Relaxed structures from a DFT study of the etch step (*Ge)Ge(OH)3 + H2O(g) → *GeH + Ge(OH)4(g) (H2O breaking the last Ge-Ge back bond; once the site has reacted with 2 H2O) on Ge(110), with one H on each top Ge atom

They can include metastable forms, forms that only their symmetry keeps from distorting, and reference structures, such as a clean host or a free molecule. Many lattices were held, and may come from another functional. Learned potentials proposed many of the starting structures, and made any amorphous part.

A slab (60 Ge, 30 H and 4 O atoms), relaxed in r2SCAN+rVV10 with the first 24 atoms held:
94
Lattice="11.9997 0 0 0 11.3135 0 0 0 27.5" pbc="T T F"
H 2 0.518 6
H 6 0.518 6
H 10 0.518 6
H 0 3.724 6
H 4 3.724 6
H 8 3.724 6
H 2 6.175 6
H 6 6.175 6
H 10 6.175 6
H 0 9.381 6
H 4 9.381 6
H 8 9.381 6
Ge 2 1.414 7.253
Ge 6 1.414 7.253
Ge 10 1.414 7.253
Ge 0 2.828 7.253
Ge 4 2.828 7.253
Ge 8 2.828 7.253
Ge 2 7.071 7.253
Ge 6 7.071 7.253
Ge 10 7.071 7.253
Ge 0 8.485 7.253
Ge 4 8.485 7.253
Ge 8 8.485 7.253
Ge 9.985 0.006 9.235
Ge 4.018 4.233 9.234
Ge 11.997 4.236 9.225
Ge 2.002 5.645 9.222
Ge 9.995 5.646 9.23
Ge 6.008 5.658 9.24
Ge 4.014 9.909 9.231
Ge 7.995 9.906 9.24
Ge 11.991 9.927 9.215
Ge 2.01 11.306 9.223
Ge 6.005 0.02 9.306
Ge 7.99 4.22 9.26
Ge 2.019 1.398 11.212
Ge 0 2.779 11.182
Ge 4.004 2.831 11.24
Ge 1.977 7.127 11.156
Ge 6.022 7.077 11.232
Ge 10.02 7.092 11.195
Ge 4.013 8.479 11.204
Ge 8.017 8.495 11.232
Ge 11.99 8.539 11.205
Ge 9.988 1.387 11.251
Ge 8.002 2.819 11.288
Ge 6.001 1.398 11.405
Ge 0.009 4.218 13.119
Ge 3.931 4.355 13.131
Ge 10.036 5.641 13.139
Ge 1.927 5.688 13.083
Ge 2.027 0 13.219
Ge 8.016 4.28 13.241
Ge 5.991 5.673 13.226
Ge 3.967 9.818 13.242
Ge 0.005 9.931 13.227
Ge 9.995 0.024 13.293
Ge 8.058 9.818 13.298
Ge 6.009 11.154 13.434
H 5.308 2.246 14.71
Ge 2.084 1.492 15.143
Ge 0.087 2.861 15.116
Ge 4.002 2.961 15.082
Ge 1.919 6.968 15.114
Ge 10.087 6.987 15.144
Ge 10.087 1.501 15.248
Ge 5.984 7.054 15.246
Ge 3.899 8.331 15.176
Ge 8.076 8.311 15.232
Ge 0.01 8.458 15.162
Ge 8.34 3.184 15.391
Ge 6.101 0.128 15.959
H 6.991 2.765 15.981
H 8.888 4.289 16.322
H 1.875 6.027 16.343
H 2.05 0.628 16.437
H 0.118 3.797 16.353
H 4.176 3.793 16.36
H 10.206 6.103 16.406
H 3.569 9.207 16.407
O 7.788 0.432 16.474
H 10.309 0.664 16.525
H 5.966 6.107 16.472
H 8.275 9.114 16.533
H 0.023 9.316 16.456
O 5.924 9.881 16.836
O 5.018 1.197 16.896
H 8.038 10.986 17.018
H 5.083 9.853 17.315
H 4.62 0.687 17.624
H 2.719 10.802 18.078
O 3.567 10.721 18.533
H 3.367 10.742 19.473

A slab (59 Ge and 26 H atoms), relaxed in r2SCAN+rVV10 with the first 24 atoms held:
85
Lattice="11.9997 0 0 0 11.3135 0 0 0 27.5" pbc="T T F"
H 2 0.518 6
H 6 0.518 6
H 10 0.518 6
H 0 3.724 6
H 4 3.724 6
H 8 3.724 6
H 2 6.175 6
H 6 6.175 6
H 10 6.175 6
H 0 9.381 6
H 4 9.381 6
H 8 9.381 6
Ge 2 1.414 7.253
Ge 6 1.414 7.253
Ge 10 1.414 7.253
Ge 0 2.828 7.253
Ge 4 2.828 7.253
Ge 8 2.828 7.253
Ge 2 7.071 7.253
Ge 6 7.071 7.253
Ge 10 7.071 7.253
Ge 0 8.485 7.253
Ge 4 8.485 7.253
Ge 8 8.485 7.253
Ge 2.003 0 9.236
Ge 6.001 0 9.236
Ge 9.999 0.001 9.236
Ge 3.998 4.24 9.244
Ge 7.999 4.239 9.245
Ge 11.998 4.243 9.234
Ge 5.999 5.65 9.234
Ge 1.998 5.654 9.237
Ge 9.998 5.654 9.236
Ge 0.001 9.904 9.233
Ge 4.002 9.899 9.235
Ge 8.001 9.9 9.235
Ge 2.001 1.414 11.23
Ge 6 1.409 11.232
Ge 10 1.412 11.233
Ge 0 2.831 11.232
Ge 4.002 2.827 11.248
Ge 8 2.826 11.25
Ge 1.992 7.065 11.231
Ge 5.999 7.055 11.231
Ge 10.005 7.065 11.229
Ge -0.001 8.489 11.225
Ge 3.998 8.471 11.221
Ge 8 8.472 11.222
Ge -0.001 4.235 13.235
Ge 4 4.239 13.249
Ge 1.998 5.657 13.231
Ge 6.001 5.652 13.239
Ge 10.002 5.658 13.229
Ge 0.001 9.906 13.218
Ge 3.996 9.873 13.219
Ge 8.003 9.874 13.22
Ge 2.012 11.306 13.217
Ge 5.999 11.26 13.184
Ge 9.989 11.305 13.22
Ge 8.002 4.239 13.252
H 6.002 0.817 14.455
Ge 1.991 1.401 15.2
Ge 10.015 1.399 15.203
Ge 0.003 2.774 15.191
Ge 1.99 7.089 15.209
Ge 6.001 7.08 15.214
Ge 10.012 7.091 15.208
Ge 0.001 8.488 15.197
Ge 3.998 8.462 15.207
Ge 8.003 8.465 15.209
Ge 3.784 3.01 15.345
Ge 8.228 3.016 15.35
H 5.09 2.373 15.834
H 6.921 2.387 15.849
H 3.36 4.052 16.404
H 8.662 4.061 16.402
H 1.979 0.499 16.458
H 10.025 0.499 16.462
H 0.002 3.668 16.457
H 1.966 6.201 16.476
H 6.001 6.169 16.467
H 10.037 6.204 16.476
H 0.002 9.393 16.454
H 4.003 9.385 16.451
H 7.999 9.387 16.454
